DFT results

Q: What does DFT (r2SCAN) give for ThVN3 (#161)?
A: The computed band gap is 1.38 eV.

Task: estimate the r2SCAN+rVV10 result for NiTi2Te5 (#11).
Answer: density 6.38 g/cm³, energy above competing phases 33 meV/atom, cohesive energy 4.06 eV/atom and states at Fermi level 0.60 per eV per atom

Q: What does DFT (r2SCAN) give for Cr3S4 (#63)?
A: The bulk modulus is 94 GPa.

Q: What does r2SCAN+rVV10, by a search for non-collinear orders give for Mg2FeO3(OH)2 (#194)?
A: The net moment with spins free to turn is 0.00 μB per formula unit.

Task: estimate the DFT (r2SCAN) result for Pd9Te8 (Fm-3m).
Answer: bulk modulus 73 GPa

Task: estimate the DFT (r2SCAN) result for Co4Pt4Ga (I4/mmm).
Answer: largest atomic moment 2.10 μB, magnetisation 0.84 T, size of the spin polarisation at Fermi level 46 % and lead of parallel spins over the best other order 4 meV per magnetic atom

Task: estimate the DFT (r2SCAN) result for NbSiO4 (#4).
Answer: computed least direct gap 0.87 eV

Task: estimate the r2SCAN+rVV10 result for FeTa2Te6 (#12) (spin-restricted).
Answer: energy of formation -0.23 eV per atom

Task: estimate the DFT (r2SCAN) result for D019 Fe3Ge (P63/mmc).
Answer: density 8.13 g/cm³, energy above competing phases 37 meV/atom, cohesive energy 4.51 eV/atom and states at Fermi level 0.53 per eV per atom

Task: estimate the r2SCAN+U result for Ni2SiO5 (#2).
Answer: energy of formation -1.77 eV per atom

Q: What does r2SCAN+U give for ZnMoO3 (#167)?
A: The density is 6.23 g/cm³ and the energy above competing phases is 87 meV/atom.

Task: estimate the DFT (PBEsol) result for NbMn4Al8 (I4/mmm).
Answer: bulk modulus 155 GPa

Q: What does hybrid DFT (HSE06) give for Ge2ON2 (#9)?
A: The computed band gap is 3.24 eV.

Task: estimate the DFT (r2SCAN) result for Hf2GeN4 (#55).
Answer: density 10.61 g/cm³, energy above competing phases 154 meV/atom and cohesive energy 6.26 eV/atom

Q: What does DFT (r2SCAN) give for ZrPtPb (F-43m)?
A: The density is 12.13 g/cm³, the energy above competing phases is -75 meV/atom and the cohesive energy is 5.60 eV/atom.

Task: estimate the r2SCAN+U result for Na4MnO4 (#114).
Answer: net moment 0.00 μB per atom

Task: estimate the r2SCAN+U+rVV10 result for AgFeO(SeO3) (P212121).
Answer: volume 12.9 Å³ per atom

Q: What does DFT (r2SCAN) give for CaFeAl2 (#63)?
A: The shear modulus is 36 GPa and the Young's modulus is 89 GPa.

Q: What does DFT (r2SCAN) give for Ti3CrC4 (#221)?
A: The net moment is 0.00 μB per atom.

Q: What does DFT (r2SCAN) give for BaRh4Si4 (#87)?
A: The density is 6.94 g/cm³, the cohesive energy is 5.44 eV/atom and the states at Fermi level is 0.37 per eV per atom.

Task: estimate the DFT (r2SCAN) result for ScNiIr5SnB (#44).
Answer: computed band gap 0.00 eV

Q: What does r2SCAN+rVV10 give for As7Te7Cl6F(12-38) surface (#146)?
A: The surface energy is 0.30 J/m².

Q: What does r2SCAN+U+rVV10 give for Ni6O5F2 (R-3m)?
A: The largest atomic moment is 1.69 μB, the magnetisation is 0.00 T and the lead of parallel spins over the best other order is -93 meV per magnetic atom.

Task: estimate the DFT (r2SCAN) result for Nb2MnFe3 (#194).
Answer: shear modulus 91 GPa and Young's modulus 230 GPa